Computed values

With r2SCAN meta-GGA, we obtain for Os$_{2}$MnSi (osmium manganese silicide) (Fm-3m) a formation energy of -0.32 eV/atom.
Calculations on CaBiO$_{2}$Cl (Pnma) (no spin) with r2SCAN+rVV10 yield a formation energy of -2.24 eV/atom.